DFT results

Calculations on the (100) surface of BaZnO2 (Pna21) (12.6 Å film) with DFT-PBEsol yield an ionization energy of 2.89 eV. Calculations on P substituting for Se (next to 3 Pt) in ZrPtSe4 (C2/m) (1 in 24) with r²SCAN+D3(BJ) yield a substitution energy of 0.67 eV. With optPBE-vdW, we obtain for cubic TbB$_6$ (terbium boride) (Pm$\bar{3}$m) a density of states within about 0.4 eV of the Fermi level of 0.749 states/eV per atom, a spin polarisation near the Fermi level of -88.90 % and a largest spin moment on one atom of 5.433 μB. With vdW-DF-C09, we obtain for the (100) tetragonal HgAg$_2$GeSe$_4$ surface (I$\bar{4}$2m) (8.8 Å film) a calculated smallest direct gap of 0.586 eV. With DFT-PBEsol, we obtain for the neutral Ta$_{\mathrm{Ti}}$ defect in orthorhombic Ti-Ta-Ir-Co compound TiTaIr$_2$Co$_4$ (Pmm2) (32-atom cell) a density of states within about 0.4 eV of the Fermi level of 0.976 states/eV per atom. With DFT (r2SCAN), we obtain for the Mn$_{\mathrm{Ni}}$ defect (site 2 of 7) in monoclinic Ni$_7$PtGe$_5$Si$_3$ (Pm) (1 in 14) a lattice constant a of 5.291 Å, a lattice constant b of 3.442 Å, a lattice constant c of 11.69 Å, a mean distance from the doped site to its 10 nearest neighbours of 2.578 Å and a change in volume per atom of 0.952 %. With hybrid DFT (HSE06), we obtain for the neutral H$_{\mathrm{i}}$ defect in monoclinic Fr$_2$ZnTe$_2$ (francium zinc telluride) (C2/c) (30-atom cell) a largest shift of a host atom of 0.021 Å. With MACE-MPA-0 (machine-learned potential), we obtain for tetragonal Mn-Fe-Pd-Ni compound MnFe$_2$PdNi$_2$ (P4mm) an elastic constant C44 of 103.6 GPa, a Poisson's ratio (Hill average) of 0.309, a longitudinal speed of sound in a polycrystal of 5.065 km/s, a transverse speed of sound in a polycrystal of 2.664 km/s and an elastic Debye temperature of 380.3 K.